rev-vdW-DF2 predicts that loss of one I atom from adsorbed SiH$_{2}$I to the surface, forming SiH$_{2}$* and I*, on Si-terminated CoSi$_{2}$(111) (remark: this method missed its lab check) has an activation barrier from the adsorbed reactant of 0.03 eV. RPBE//rev-vdW-DF2 predicts that the elementary step *BOC(CH$_{3}$)(CHC(CH$_{3}$)(O)) → *acac + *B over Ni(111) (acac: acetylacetonate) has an activation barrier from the adsorbed reactant of 1.78 eV.